Calculated properties

With r²SCAN+rVV10, we obtain for Cs2Rb3NaSe3 (Amm2) a formation energy of -1.3 eV per atom.
Calculations on La2CrO5 (lanthanum chromium oxide) (Pnma, No. 62) with r²SCAN+U yield a formation energy of -3.2 eV per atom.
Calculations on Cs2PdI6 (I4/mmm) with r2SCAN yield a formation energy of -0.9 eV per atom.
Calculations on Cs4HfSe4 (P-43m) (no spin) with PBE yield a formation energy of -1.3 eV per atom.